Simulation summary

Compound, Method, Remark, Result
Pmmn Ag3Sn(001)/Pbcn MgTe2O5(010) interface, r2SCAN+rVV10, this method failed a lab check: work of separation, separation work 0.51 J/m2
P-3m1 La2O3(0001)/I-42d CaGeN2(110) interface, r2SCAN+rVV10, -, separation work 1.57 J/m2; shortest nearest-neighbour distance across the interface 1.86 Å; interface dipole -0.05 eV